{"compound": "PtNi3GeSi3", "space_group": "Pm, no. 6", "system": "+1.5% biaxial strain in the (010) plane", "method": "PET-MAD-S 1.6 (machine-learned potential)", "energy relative to the unstrained cell [meV/atom]": 2.989, "mean in-plane stress, positive in tension [GPa]": 2.507}